[GLLB-SC] WMoTe4 [P-3m1, No. 164], -0.8% (0001) biaxial strain: hole mass (harmonic mean over directions) = 0.564 m_e
[PBE] WPt3 [I4/mmm], -1.5% biaxial strain in the (001) plane: lattice constant a = 3.860 Å, lattice constant c = 8.220 Å, density = 20.85 g/cm³, mean distance to the nearest neighbour = 2.730 Å, shortest distance from W to its first shell of neighbours = 2.730 Å, longest distance from W to its first shell of neighbours = 2.819 Å
[r2SCAN] MgSO [R3]: calculated smallest direct gap = 2.474 eV
[PBE] B6P [R-3m, No. 166], 1.5 GPa: change in volume = -0.743 %